Calculated properties

## Ga1 In3 P2 Sb2 (Amm2)
GGA-PBEsol results
calculated electronic band gap: 0.00 eV

## C5 Nb2 Ta2 Ti1 (R3m), under an applied pressure of 8 GPa
GGA-PBEsol results
calculated electronic band gap: 0.00 eV

## BaSnBi2 (Cmcm), +3% biaxial strain in the (100) plane
TM results
calculated electronic band gap: 0.00 eV

## Cl5 La2 Na2 Sb1 (I4/mmm)
rev-vdW-DF2 results
remark: doubtful: the gap is so narrow that the bands may be crossed or inverted
calculated electronic band gap: 0.07 eV

## C1 Hg3 N2 Ti9 (P-3m1)
optPBE-vdW results
calculated electronic band gap: 0.00 eV

## Si2C3 (Imma), on the lattice of Ge2C3
HISS results
calculated electronic band gap: 0.00 eV

## Ca2 Sb2 Zn1 (C2/m), ε_biax = +1% in the (010) plane
N12 results
calculated electronic band gap: 0.00 eV

## Al2SnTe (I-42d)
r2SCAN meta-GGA results
calculated electronic band gap: 1.39 eV

## BaSc2FeO6 (R-3)
HSEsol results
calculated electronic band gap: 2.83 eV

## Hf1 O8 V3 (C2/m)
DFT-LDA results
calculated electronic band gap: 0.00 eV

## Co4 Fe1 Pt6 Rh1 (Pmm2)
r2SCAN meta-GGA results
calculated electronic band gap: 0.00 eV

## Sn1 Te2 (I4/mcm), lattice parameters set to PbTe2 values
HSE06 hybrid DFT results
calculated electronic band gap: 0.00 eV

## Bi1 In1 Sn1 Te4, 2D sheet, uniaxial strain εxx = +3%, x ∥ shortest lattice vector
HSEsol results
calculated electronic band gap: 0.76 eV

## Se2 Te2 Ti1 Zr1 (P3m1), under an applied pressure of 3 GPa
PBEsol+DMFT results
calculated electronic band gap: 0.00 eV

## Rh1 Ti2 V3 (R-3m), lattice parameters set to Hf2V3Rh values
PBEsol+DMFT results
calculated electronic band gap: 0.00 eV

## Ti4PtNiAl6 (Imm2), +0.5% biaxial strain in the (001) plane
r2SCAN+rVV10 results
calculated electronic band gap: 0.00 eV